perturbation theory (r2SCAN) run on BeAl2S4 (I-4), temperature: 600, bands: hse06, carriers: holes, doping: 19 finished: electronic contribution to the dielectric constant as entered in AMSET = 4.7
r2SCAN run on PtSe (P42/mmc), (103) surface (remark: perhaps lowered by a distortion) finished: surface energy γ = 0.92 J m⁻²